Simulation summary

When the lead tin sulfide PbSn3S6 (space group P2_1/m, monoclinic) is calculated with r2SCAN+rVV10, the Sn–S nearest-neighbor distance is 2.53 Å and the Pb–S nearest-neighbor distance is 2.73 Å.
We ran DFT (r2SCAN) on MoPd12Zn3 (space group P4/mmm) and found that its Pd–Zn nearest-neighbor distance is 2.70 Å, its Mo–Pd nearest-neighbor distance is 2.72 Å and its minimum Pd–Pd interatomic distance is 2.72 Å.
We ran r2SCAN+rVV10 on the cesium sodium magnesium bromide Cs3Na3MgBr8 (space group R-3m, rhombohedral) and found that its Mg–Br nearest-neighbor distance is 2.73 Å, its Na–Br nearest-neighbor distance is 2.96 Å and its Cs–Br nearest-neighbor distance is 3.53 Å.
When the Ba-Rh-Sn compound Ba2RhSn6 (space group P-3m1, trigonal) is calculated with DFT (r2SCAN), the Rh–Sn nearest-neighbor distance is 2.71 Å and the Ba–Sn nearest-neighbor distance is 3.58 Å.
When the mercury manganese technetium oxide HgMnTc2O8 (space group P-3m1, trigonal) is calculated with r2SCAN+U+rVV10, the Tc–O nearest-neighbor distance is 1.69 Å, the Mn–O nearest-neighbor distance is 2.11 Å and the Hg–O nearest-neighbor distance is 3.06 Å.
We ran DFT (r2SCAN) on the Mo-Ni-Cu compound MoNi12Cu3 (space group P4/mmm, tetragonal) and found that its Ni–Cu nearest-neighbor distance is 2.46 Å, its minimum Ni–Ni interatomic distance is 2.47 Å and its Mo–Ni nearest-neighbor distance is 2.50 Å.
We ran r2SCAN+rVV10 on the barium yttrium manganese telluride Ba2YMnTe5 (space group Cmc2_1, orthorhombic) and found that its Mn–Te nearest-neighbor distance is 2.62 Å, its Y–Te nearest-neighbor distance is 2.99 Å and its Ba–Te nearest-neighbor distance is 3.44 Å.
When SrRhGe (space group P213) is calculated with DFT (r2SCAN), the Rh–Ge nearest-neighbor distance is 2.38 Å and the Sr–Rh nearest-neighbor distance is 3.09 Å.
We ran DFT (r2SCAN) on the cerium yttrium nitride CeY3N4 (space group P2/c, monoclinic) and found that its Y–N nearest-neighbor distance is 2.45 Å and its Ce–N nearest-neighbor distance is 2.47 Å.
When Hg2SiF6 (space group P-1) is calculated with r2SCAN+rVV10, the Si–F nearest-neighbor distance is 1.68 Å and the Hg–F nearest-neighbor distance is 2.20 Å.
We ran DFT (r2SCAN) on the neodymium palladium germanide Nd2Pd3Ge5 (space group Ibam, orthorhombic) and found that its Pd–Ge nearest-neighbor distance is 2.44 Å and its Nd–Ge nearest-neighbor distance is 3.07 Å.
We ran DFT (r2SCAN) on the Ir-Al compound IrAl3 (space group P6_3/mmc, hexagonal) and found that its Ir–Al nearest-neighbor distance is 2.47 Å.
We ran DFT (r2SCAN) on Ba2InRhO6 (space group Fm-3m) and found that its Rh–O nearest-neighbor distance is 1.97 Å, its In–O nearest-neighbor distance is 2.14 Å and its Ba–O nearest-neighbor distance is 2.90 Å.
When the Ca-Mg-Sn compound Ca4MgSn3 (space group I4/mcm, tetragonal) is calculated with DFT (r2SCAN), the minimum Mg–Mg interatomic distance is 3.02 Å, the minimum Sn–Sn interatomic distance is 3.02 Å, the Mg–Sn nearest-neighbor distance is 3.03 Å and the Ca–Sn nearest-neighbor distance is 3.24 Å.
We ran DFT (r2SCAN) on the Ca-Pt-Ga compound CaPt2Ga5 (space group Immm, orthorhombic) and found that its Pt–Ga nearest-neighbor distance is 2.42 Å and its Ca–Pt nearest-neighbor distance is 3.22 Å.
When the bismuth gallium chloride BiGaCl (space group P-1, triclinic) is calculated with r2SCAN+rVV10, the Ga–Cl nearest-neighbor distance is 2.41 Å and the Bi–Ga nearest-neighbor distance is 2.72 Å.